First-principles data

a free-standing (100) film of 6 cation layers cut from polar orthorhombic (Pca21) HfO2, polar axis c, with 1 HF taken up on each face per 25 Å² cell / HSE06 on r2SCAN+rVV10 geometries (remark: not checked against measurements; the bare film is only metastable; sensitive to the arrangement of H) / change in ionisation energy from the bare film (from the bulk band edge, mean of both faces): 0.06 eV
freestanding (011)-oriented ZrO2 thin film 8 cation layers thick, cut from the ferroelectric orthorhombic Pca2_1 phase, polar along c, each face carrying 4 H2O per 38 Å² surface cell / one-shot HSE06 on r2SCAN+rVV10 orbitals and geometries (remark: not checked against measurements; the bare film is only metastable; some molecules are loosely bound and turn easily; sensitive to the arrangement of H) / change in ionisation energy from the bare film (from the bulk band edge, mean of both faces): 0.09 eV